r2SCAN gives intermetallic Ni2Cu6Au in #166 a magnitude of the Cu quadrupole coupling constant of 9.36 MHz and a highest pure quadrupole resonance frequency of copper of 4.70 MHz.

r2SCAN+rVV10 gives Cs2HgTeBr6 in #225 a V/N of 37.0 Å3/atom.

r2SCAN gives Sr2Zn3Al4Si (strontium zinc aluminum silicide) in #115 a bulk resistivity times mean free path along the axis where the product is largest of 33.0 ×10⁻¹⁶ Ω m².

r2SCAN predicts that intermetallic Ti6CrBi2 in #189 has a Ti-3d N(EF) per eV per Ti atom of 0.88, a Cr-3d N(EF) per eV per Cr atom of 0.67, a Bi-6s N(EF) per eV per Bi atom of 0.005 and a Bi-6p N(EF) per eV per Bi atom of 0.090.

HSE06 gives Hg3VTe2F6 in #12 a theoretical band-gap energy of 3.07 eV.

r2SCAN predicts that LaVO4 (lanthanum vanadium oxide) in #88 has a stiffness matrix element C16 of -23.4 GPa.

r2SCAN+rVV10 predicts that C14H8ClCuN4 in #13 has a Vzz(Cu) of 5.65 ×10²¹ V/m², a ηQ(Cu) of 0.49, a magnitude of the Cu quadrupole coupling constant of 30.1 MHz, a highest pure quadrupole resonance frequency of copper of 15.6 MHz, a Vzz(Cl) of -6.78 ×10²¹ V/m² and a ηQ(Cl) of 0.94.

r2SCAN shifted to the HSE06 gap gives K2B10O14(OH)4·H2O in #2 a n∞ of 1.52, an ε∞ of 2.30, a refractive index n (λ = 589 nm) of 1.52, a static electronic birefringence of 0.064, a birefringence value (Δn) at λ = 589 nm of 0.066 and a constringence of 84.